First-principles data

r2SCAN run on LaWBO6 [P21] finished: electronic dielectric constant = 3.77, ionic part of the relative permittivity = 9.90, refractive index (RI) = 1.94, linear birefringence = 0.048, optical reflectivity at photon energies below Eg = 0.103, optical polarizability = 13.2 Å³ per formula unit
r2SCAN run on BaI₂O₆ [C2/c, No. 15] finished: electronic dielectric constant = 3.25, ionic part of the relative permittivity = 6.53, refractive index (RI) = 1.80, linear birefringence = 0.165, optical reflectivity at photon energies below Eg = 0.082, optical polarizability = 17.2 Å³ per formula unit
r2SCAN run on InSScSe [R3m, No. 160] finished: electronic dielectric constant = 10.0, ionic part of the relative permittivity = 27.4, refractive index (RI) = 3.17, linear birefringence = 0.094, optical reflectivity at photon energies below Eg = 0.271, optical polarizability = 17.5 Å³ per formula unit
HSE06 run on C14H8N2O6U [P-1] finished: electronic dielectric constant = 3.54, refractive index (RI) = 1.88, linear birefringence = 0.737, optical reflectivity at photon energies below Eg = 0.093, optical polarizability = 36.5 Å³ per formula unit
r2SCAN run on BaPt₂S₃ [P4₁2₁2, No. 92] finished: electronic dielectric constant = 7.66, ionic part of the relative permittivity = 8.18, refractive index (RI) = 2.77, linear birefringence = 0.307, optical reflectivity at photon energies below Eg = 0.220, optical polarizability = 23.7 Å³ per formula unit
HSE06 run on AlLiO₂ [I4₁/amd, No. 141] finished: electronic dielectric constant = 2.99, refractive index (RI) = 1.73, linear birefringence = 0.009, optical reflectivity at photon energies below Eg = 0.071, optical polarizability = 2.95 Å³ per formula unit; vs experiment: AlLiO2 (phase not stated): refractive index = 1.606 (at 589 nm, along c)
HSE06 run on Ag₃F₇Hf [Cm, No. 8] finished: electronic dielectric constant = 2.69, refractive index (RI) = 1.64, linear birefringence = 0.028, optical reflectivity at photon energies below Eg = 0.059, optical polarizability = 13.6 Å³ per formula unit
HSE06 run on Sr2BiGaO6 [I4/m] finished: electronic dielectric constant = 4.56, refractive index (RI) = 2.13, linear birefringence = 0.003, optical reflectivity at photon energies below Eg = 0.131, optical polarizability = 16.8 Å³ per formula unit
HSE06 run on HfZr3S8 [R-3m] finished: electronic dielectric constant = 6.97, refractive index (RI) = 2.64, linear birefringence = 0.788, optical reflectivity at photon energies below Eg = 0.203, optical polarizability = 44.4 Å³ per formula unit
HSE06 run on SrCa2Bi2 [P-3m1] finished: electronic dielectric constant = 8.05, refractive index (RI) = 2.84, linear birefringence = 0.141, optical reflectivity at photon energies below Eg = 0.229, optical polarizability = 31.5 Å³ per formula unit
r2SCAN run on AsBiGa₂O₆ [C2/c, No. 15] (remark: has imaginary modes) finished: electronic dielectric constant = 4.21, refractive index (RI) = 2.05, linear birefringence = 0.174, optical reflectivity at photon energies below Eg = 0.119, optical polarizability = 17.3 Å³ per formula unit, frequency of the highest polar LO mode = 831 1/cm
r2SCAN+U and HSE06 run on Ni2Si(P2O7)2 [C2/c] finished: electronic dielectric constant = 2.65, ionic part of the relative permittivity = 2.98, refractive index (RI) = 1.63, linear birefringence = 0.022, optical reflectivity at photon energies below Eg = 0.057, optical polarizability = 20.9 Å³ per formula unit
r2SCAN and r2SCAN+rVV10 run on As₄Si₂Sr₃ [C2/c, No. 15] finished: electronic dielectric constant = 8.43, ionic part of the relative permittivity = 5.94, refractive index (RI) = 2.90, linear birefringence = 0.153, optical reflectivity at photon energies below Eg = 0.238, optical polarizability = 40.9 Å³ per formula unit
r2SCAN run on 9R perovskite BaO₃Si finished: electronic dielectric constant = 3.66, ionic part of the relative permittivity = 20.1, refractive index (RI) = 1.91, linear birefringence = 0.021, optical reflectivity at photon energies below Eg = 0.098, optical polarizability = 6.65 Å³ per formula unit; vs experiment: BaO3Si (P212121): refractive index = 1.67
HSE06 run on Fe2P-type BaI₂ finished: electronic dielectric constant = 4.10, refractive index (RI) = 2.02, linear birefringence = 0.030, optical reflectivity at photon energies below Eg = 0.115, optical polarizability = 15.1 Å³ per formula unit
r2SCAN run on nowackiite (As₄Cu₆S₁₂Zn₃) finished: electronic dielectric constant = 9.63, ionic part of the relative permittivity = 2.58, refractive index (RI) = 3.10, linear birefringence = 0.040, optical reflectivity at photon energies below Eg = 0.263, optical polarizability = 84.3 Å³ per formula unit